Calculations on struvite-type TlMgPO4·6H2O with HSE yield a theoretical least direct gap of 6.22 eV, a theoretical band gap with spin-orbit coupling of 5.72 eV and a theoretical least direct gap with spin-orbit coupling of 5.83 eV.
Calculations on Mg2Pd3Sn2 (No. 160) with r²SCAN yield a shear modulus of 37.1 GPa, a Young's modulus of 99.4 GPa, a Poisson ratio of 0.34, a density of 7.80 g/cm³, a hydrostatic bulk modulus of 103 GPa and a universal anisotropy index of 0.90.
Calculations on AcMg6In2 (No. 123) with r²SCAN yield a resistivity times mean free path along worst axis of 19.0 ×10⁻¹⁶ Ω m².
With r2SCAN shifted to the HSE06 gap, we obtain for Sr3TeO6 (No. 2) an onset of direct absorption at 1 per μm of 5.67 eV, a theoretical onset above band gap of 0.55 eV, an onset of direct absorption at 10 per μm of 6.07 eV, a direct absorption at 589 nm of 0.00 per μm and an efficiency of an ideal solar cell 0.5 μm thick by direct absorption of 0.0 %.